Calculated properties

B3LYP-D4/C-PCM with no outer waters run on dication [Ni(C2H8N2)3]²⁺ in water, octahedral, triplet, ligand bound by 6 amine N; ligand, in any protonation state: ethylenediamine finished: Ni–N coordination bond length for the ligand's amine group = 2.148 Å
B3LYP-D4/C-PCM with no outer waters run on dication [Ni(C6H18N4)(H2O)2]²⁺ in water, octahedral, triplet, ligand bound by 4 amine N; ligand, in any protonation state: triethylenetetramine finished: Ni–N coordination bond length for the ligand's amine group = 2.113 Å, nickel–water bond length = 2.177 Å